Within PET-OMat-S (machine-learned potential), the neutral Cd vacancy in cubic perovskite CsCdF₃ (Pm3̄m, No. 221) (supercell size: 40 atoms, reference: pure elements) is found to have a ΔE$_{f}$ of 6.69 eV.
Within DFT (LDA), the (010) facet of thallium gallium aluminum phosphide (TlGaAlP$_{3}$) (Imm2) (4.0-Å-thick slab) (remark: doubtful: it includes the strain energy of another functional's geometry) is found to have a specific surface energy of 0.72 J/m².